Simulation summary

Q: What does DFT (r2SCAN) give for a Zn atom (bonded to 4 O; 2.78 Å from the defect) at interstitial H (charge +1; as a hydroxyl; nearest metals Ga at 2.3 Å, Zn at 2.5 Å, Zn at 2.6 Å, Ga at 2.6 Å and Zn at 2.8 Å) in amorphous InGaZnO<sub>4</sub> generated with a cooling rate of 270 K/ps (remark: such values missed their lab check; a learned potential made the glass; includes a lasting rearrangement of the glass; the sign means little, as η is near 1)?
A: The ⁶⁷Zn quadrupolar coupling constant C_Q is 18.0 MHz and the η<sub>Q</sub> is 0.93.